First-principles data

| compound | method | remark | activation enthalpy at 298 K (one step) [kJ/mol] |
|---|---|---|---|
| gas-phase reaction Ga(OiPr) → Ga(OH) + propene | r2SCAN-D4//PBE0-D3(BJ) | not checked against measurements | 242.2 |